Simulation summary

At the transition-state theory on r2SCAN+rVV10 level, the reaction Ru(EtCp)* + H2 → RuH* + EtCpH on β-Si3N4(0001) with 6.0 OH and 6.0 NH per nm², carrying the product of O-H* + Ru(EtCp)(NC4H4) → O-Ru(EtCp)* + pyrrole (A = 1.50 nm², P = 10 Pa) (remark: not checked against measurements; a spin crossing wasn't calculated; other bonds change too; the saddle may be that of another motion; the slab has a lower form; with estimated vibrations) shows a log10 of the net turnover frequency in s⁻¹ at 150 °C, neglecting competing reactions of -41.0, a log10 of the net turnover frequency in s⁻¹ at 250 °C, neglecting competing reactions of -32.6, a log10 of the net turnover frequency in s⁻¹ at 350 °C, neglecting competing reactions of -27.0 and a log10 of the net turnover frequency in s⁻¹ at 450 °C, neglecting competing reactions of -22.9.
At the transition-state theory on rev-vdW-DF2//r2SCAN+rVV10 level, the reaction Ru(EtCp)(dmpd) → C14H19Ru* + H* (by C-H scission; Ru(EtCp)(dmpd) = (2,4-dimethylpentadienyl)(ethylcyclopentadienyl)ruthenium) at a full inhibitor layer of acetylacetone (enol) (bound by Hacac → C5H7O2* + ½ H2; 2.7 per nm²) on Cu(111) (clean surface) (A = 1.48 nm², P = 10 Pa) (remark: not checked against measurements; an unconfirmed saddle; assumes that the H is carried off; the inhibitors move aside, over an unknown barrier; with estimated vibrations) shows a log10 of the net turnover frequency in s⁻¹ at 150 °C, neglecting competing reactions of -21.3, a log10 of the net turnover frequency in s⁻¹ at 250 °C, neglecting competing reactions of -17.5 and a log10 of the net turnover frequency in s⁻¹ at 350 °C, neglecting competing reactions of -14.8.
At the transition-state theory on HSE06-D3(BJ)//r2SCAN+rVV10 level, the reaction [C4H10N]* + HfCl4 → Cl* + [C4H10N]HfCl3 at a full inhibitor layer of butylamine (bound by BuNH2 + OH* → C4H10N* + H2O; 4.2 per nm²) on OH-terminated amorphous HfO2 (6.7 OH nm⁻²) (A = 1.19 nm², P = 10 Pa) (remark: not checked against measurements; one patch of a glass that a learned potential made; with estimated vibrations) shows a log10 of the net turnover frequency in s⁻¹ at 150 °C, neglecting competing reactions of -0.4, a log10 of the net turnover frequency in s⁻¹ at 250 °C, neglecting competing reactions of -0.6 and a log10 of the net turnover frequency in s⁻¹ at 350 °C, neglecting competing reactions of -0.7.
At the transition-state theory on optB88-vdW//r2SCAN+rVV10 level, the reaction O-H* + Ru(tmm)(CO)3 → O-Ru(CO)3(tmm·H)* (Ru(tmm)(CO)3 = tricarbonyl(trimethylenemethane)ruthenium) at a full inhibitor layer of (dimethylamino)trimethylsilane (bound by SiMe3(NMe2) + H* → SiC3H9* + C2H7N; 2.5 per nm²) on OH-terminated disordered RuO2 layer on Ru(0001) at 3.8 OH/nm², modelling native ruthenium oxide (A = 1.57 nm², P = 10 Pa) (remark: not checked against measurements; a surface atom is drawn up, over an unknown barrier; from a constrained structure, not a true saddle; its electronic state is in doubt; one patch of a glass that a learned potential made; the product can fall back, so it assumes a further step that takes 1 s; the true top may be higher; with estimated vibrations) shows a log10 of the net turnover frequency in s⁻¹ at 150 °C, neglecting competing reactions of -22.1.
At the transition-state theory on optB88-vdW//r2SCAN+rVV10 level, the reaction MoO2(acac)2 → C10H13MoO6* + H* (by C-H scission; MoO2(acac)2 = bis(acetylacetonato)dioxomolybdenum) at a full inhibitor layer of acetylacetone (enol) (bound by Hacac → C5H7O2* + ½ H2; 2.7 per nm²) on bare W(110) (1.48 nm² cell, gas at 10 Pa) (remark: not checked against measurements; assumes that the H is carried off; with estimated vibrations) shows a log10 of the net turnover frequency in s⁻¹ at 150 °C, neglecting competing reactions of -9.9, a log10 of the net turnover frequency in s⁻¹ at 250 °C, neglecting competing reactions of -9.2 and a log10 of the net turnover frequency in s⁻¹ at 350 °C, neglecting competing reactions of -8.6.
According to transition-state theory on optB88-vdW//r2SCAN+rVV10, the reaction [C5H7O2]* + Zr(NMe2)4 → NMe2* + [C5H7O2]Zr(NMe2)3* (Zr(NMe2)4 = tetrakis(dimethylamido)zirconium) at a full inhibitor layer of acetylacetone (enol) (bound by Hacac + OH* → C5H7O2* + H2O; 3.0 per nm²) on hydroxylated m-ZrO2(-111), bridging OH coverage 4.5 nm⁻² (A = 1.33 nm², P = 10 Pa) (remark: not checked against measurements; a higher saddle may lie on the way; an unconfirmed saddle; other bonds change too; the product can fall back, so it assumes a further step that takes 1 s; with estimated vibrations) has a log10 of the net turnover frequency in s⁻¹ at 150 °C, neglecting competing reactions of -38.8, a log10 of the net turnover frequency in s⁻¹ at 250 °C, neglecting competing reactions of -35.4 and a log10 of the net turnover frequency in s⁻¹ at 350 °C, neglecting competing reactions of -33.2.
At the transition-state theory on r2SCAN+rVV10 level, the reaction CoCp(CO)2 → Co(CO)2* + C5H5* (CoCp(CO)2 = dicarbonyl(cyclopentadienyl)cobalt) at a full inhibitor layer of acetylacetone (enol) (bound by Hacac → C5H7O2* + ½ H2; 2.7 per nm²), less one molecule per cell, on Co(0001) (clean surface) (A = 1.47 nm², P = 10 Pa) (remark: not checked against measurements; from a constrained structure, not a true saddle; other bonds change too; the product can fall back, so it assumes a further step that takes 1 s; with estimated vibrations) shows a log10 of the net turnover frequency in s⁻¹ at 150 °C, neglecting competing reactions of -7.8, a log10 of the net turnover frequency in s⁻¹ at 250 °C, neglecting competing reactions of -6.2 and a log10 of the net turnover frequency in s⁻¹ at 350 °C, neglecting competing reactions of -5.2.
At the transition-state theory on optB88-vdW//r2SCAN+rVV10 level, the reaction Hf(MeCp)2Me2 → C14H19Hf* + H* (by C-H scission; Hf(MeCp)2Me2 = dimethylbis(methylcyclopentadienyl)hafnium) at a full inhibitor layer of (dimethylamino)trimethylsilane (bound by SiMe3(NMe2) → SiC5H14N* + ½ H2; 1.9 per nm²) on Ru(0001) (clean surface) (A = 1.57 nm², P = 10 Pa) (remark: not checked against measurements; assumes that the H is carried off; the inhibitors move aside, over an unknown barrier; with estimated vibrations) shows a log10 of the net turnover frequency in s⁻¹ at 150 °C, neglecting competing reactions of -7.2, a log10 of the net turnover frequency in s⁻¹ at 250 °C, neglecting competing reactions of -6.5 and a log10 of the net turnover frequency in s⁻¹ at 350 °C, neglecting competing reactions of -5.9.